DFT results

Au₄Ag₂Cd₃ (C2/m, no. 12) by rVV10 (remark: doubtful: it includes the strain energy of another functional's geometry) => heat of formation -0.05 eV atom⁻¹
ordered MgS₀.₂₅Se₀.₇₅ (Amm2, no. 38), (001) biaxial strain, ε = +1.2% by HSE06 => theoretical Eg 3.59 eV